First-principles data

When an O atom (bonded to 1 In and 2 Ga; 3.94 Å from the defect) at interstitial H (charge -1; as H on metal; nearest metals In at 1.9 Å, In at 2.1 Å, Ga at 2.8 Å, In at 3.0 Å and Ga at 3.0 Å) in amorphous phase of In-Ga-Zn-O with 1:4:1 cation stoichiometry is calculated with r²SCAN (remark: such values missed their lab check; a learned potential made the glass; usually not the lowest form at this charge), the C_Q (e²qQ/h) of ¹⁷O is 6.01 MHz and the ηQ is 0.24.

When the aqueous conversion of [TeOF(OH)2]⁻ (seesaw, singlet) to [TeO2F]⁻ (trigonal pyramidal, singlet) (equation balanced using liquid H2O) is calculated with LC-ωPBE-D3(BJ)/SMD//B3LYP-D4 with no outer waters (remark: not checked against measurements), the standard Gibbs energy change (ΔG°, 25 °C) is 11.2 kJ mol⁻¹.

When the Sn_Ga-Vac_Ga complex in beta-Ga2O3 in C2/m, no. 12 (charge 0, spin 1, on the Ga site with 4 O at a mean 1.84 Å and the Ga site with 4 O at a mean 1.84 Å, about C2h symmetry, nucleus: Ga with 4 O at 1.83 to 1.88 Å, 3.27 Å from the atom with the most spin, mean of 4 alike) is calculated with r2SCAN on HSE06 geometries, the nuclear quadrupole coupling constant (NQCC) of gallium-69 is 14.8 MHz and the spin-up minus spin-down electron count in the atom's Voronoi cell is -0.001 electrons.

We ran TASK on extra O atom at an interstitial site near the amorphous Al2O3/amorphous SiO2 interface (5.5 Å from interface 2 in a-Al2O3, bonded to 1 O for q = +2 and to 2 Al for q = -2) (remark: one site in one model; includes a wider rearrangement of the stack; not converged with the cell's size; an unsure charge correction; the same calculation in HSE06 missed its lab check) and found that its defect effective U parameter centered on charge state +1 is 0.90 eV.

When the Nb_Zr-Y_Zr complex in monoclinic O2Zr in P21/c, no. 14 (charge +1, spin 1/2, about C1 symmetry, nucleus: O with 2 Zr at 2.17 to 2.19 Å and 1 Y at 2.36 Å, with the most spin) is calculated with r2SCAN on HSE06 geometries, the quadrupolar coupling constant χ of oxygen-17 is -12.4 MHz and the spin-up minus spin-down electron count in the atom's Voronoi cell is 0.695 electrons.

When an In atom (bonded to 5 O; 3.56 Å from the defect) at interstitial H (charge -1; as H on metal; nearest metals In at 1.8 Å, In at 2.0 Å, Ga at 3.2 Å, Zn at 3.3 Å and Ga at 3.5 Å) in amorphous In-Ga-Zn oxide (In:Ga:Zn = 3:1:1) is calculated with r²SCAN (remark: not checked against measurements; a learned potential made the glass; usually not the lowest form at this charge; without the cell's charged background, about 0.2 eV higher per unit of positive charge; with the core hole its sign may differ), the In 1s XPS binding energy shift (initial-state approximation) referenced to the mean of all In sites in the defect-free film is -0.11 eV and the ΔEB(In 1s, initial state) with respect to the same site in the defect-free cell is -0.08 eV.

We ran r2SCAN+rVV10 on an individual Bi atom on the (110) surface of W and found that its distance to the closest W atom at the energetically most favorable site is 2.81 Å, its vertical distance above the outermost atom of the clean surface, at the minimum-energy site is 2.27 Å, its Bader charge at the most stable site is -0.20 e and its unsigned Hirshfeld spin moment of the adatom in its ground-state adsorption site is 0.00 μ_B.

We ran PBEsol on HSE06 geometries on Ta on Hf's site in HfZrO4 in Pc (polar orthorhombic phase, Hf and Zr in alternate (001) planes, charge -1, spin 1, about C1 symmetry, nucleus: Hf with 7 O at 2.05 to 2.22 Å, 3.48 Å from the atom with the most spin) (remark: hardly checked against measurements for such a metal; the isotropic part lacks core polarization) and found that its Hf-177 isotropic HFCC is 11.1 MHz and its ¹⁷⁷Hf dipolar HFC A_dip (A∥ = A_iso + 2A_dip) is -0.33 MHz.

We ran HSE06 on the Zr_Hf-Zr_Hf complex in monoclinic HfO2 (charge -1, spin 1/2, about C1 symmetry, nucleus: Hf with 7 O at 2.05 to 2.25 Å, 5.76 Å from the atom with the most spin) and found that its spin-up minus spin-down electron count in the atom's Voronoi cell is 0.007 electrons and its integrated d spin density inside the atomic PAW sphere is 0.006 electrons.

When Co in P63/mmc (under a constant hydrostatic pressure of 8 GPa, in tension along [0001], other stresses relaxed, stress and strain counted from the hydrostatic state) is calculated with PBEsol (remark: past the first instability in PBEsol), the bond length d of the most stretched Co–Co pair at a tensile strain of 12.5% is 2.603 Å, the bond length d of the most stretched Co–Co pair at a tensile strain of 15% is 2.643 Å, the bond length d of the most stretched Co–Co pair at a tensile strain of 17.5% is 2.683 Å, the bond length d of the most stretched Co–Co pair at a tensile strain of 20% is 2.724 Å, the bond length d of the most stretched Co–Co pair at a tensile strain of 22.5% is 2.765 Å and the bond length d of the most stretched Co–Co pair at a tensile strain of 25% is 2.806 Å.

When the first transition state in the aqueous cleavage of the B-O bond of B(OH)2-OSi(OH)3 (a cluster model of borosilicate glass) by HF (6 further explicit waters, etchant at 1 mol/L, associative path; at this point: B-F forms and H transfer) is calculated with ωB97M-V/SMD//B3LYP-D4, the WBI(B–O_leaving) is 0.85, the net atomic charge of the boron centre from intrinsic atomic orbitals is 0.91 e, the IAO partial charge of the leaving oxygen atom is -0.88 e and the B-F Wiberg bond order (forming bond) is 0.27.

We ran harmonic transition-state theory on RPBE//rev-vdW-DF2 on the reaction CC(O)CHCO* → OCCHCO* + C* on Rh(100) and found that its log10 kf(200 °C) in s⁻¹ is 4.5, its log10 kf(300 °C) in s⁻¹ is 6.1, its log10 kf(400 °C) in s⁻¹ is 7.3 and its log10 of the reverse rate coefficient in s⁻¹ per surface site at 300 °C, for unit coverages of the reacting species is 1.2.

We ran rev-vdW-DF2 on a cluster of 3 niobium atoms on a silanized, (101)-oriented α-cristobalite SiO2 substrate with 2.4 trimethylsilyloxy and 2.4 OH groups per square nanometre (most stable configuration found, no reaction with the surface) (remark: the same calculation in r2SCAN+rVV10 missed its lab check; may include a change of the surface itself; an atom lies within the surface; rests on an intact structure that is metastable against reacting with the surface; the program warned about an electronic state) and found that its per-atom atomization energy of the supported cluster, to free atoms and the bare surface is 3.74 eV.

When gaseous CF3CHFCF3 (name: 1,1,1,2,3,3,3-heptafluoropropane) is calculated with G0W0@ωB97X-D3(BJ)//ωB97X-D3(BJ), the ionisation energy of occupied level 7, counted from the highest, degenerate levels grouped is 17.6 eV, the ionisation energy of occupied level 8, counted from the highest, degenerate levels grouped is 19.0 eV and the ionisation energy of occupied level 9, counted from the highest, degenerate levels grouped is 20.0 eV.

When the F_O-N_O complex in A-type La2O3 (charge -1, spin 1/2, on the O site with 6 La at a mean 2.73 Å and the O site with 4 La at a mean 2.39 Å, about Cs symmetry, nucleus: La with 7 O at 2.31 to 2.77 Å, 3.96 Å from the atom with the most spin) is calculated with PBEsol on HSE06 geometries (remark: this charge is never the stable one; the defect's images may have set the spin's place), the spin-up minus spin-down electron count in the atom's Voronoi cell is 0.009 electrons.

We ran HSE06 on a vanadium atom occupying a Ti lattice site in anatase (O2Ti) (charge -1, S = 1, approximately C2v symmetry) and found that its integrated spin density summed over all O sites is 0.08 electrons, its integrated spin density summed over all Ti sites is 0.12 electrons and its integrated spin density summed over all V sites is 1.80 electrons.